With PBEsol+DMFT, we obtain for a palladium dopant on a boron site in hexagonal BMg3N3 (site fraction 1/8) a maximum PM-phase persistent d-shell moment of 0.127 μ_B and a max. instantaneous d moment of 0.779 μ_B.